Computed values

With PBEsol + Landauer transport, we obtain for carbon at a coherent Σ3 (111)[1-10] twin boundary in face-centered cubic copper (interstitial occupancy, solute areal density of 6.02×10¹⁴ cm⁻²) (remark: the same calculation in r2SCAN missed its lab check on pure metals' clean boundaries; the solute hardly binds there; the solute's site lies off the boundary plane) a specific resistance added to the clean boundary's of 0.471 fΩ m², a specific resistance of 0.500 fΩ m², a mean electron reflection probability of 35.8 % and a Landauer conductance per area of 0.7158 ×10¹⁵ S/m².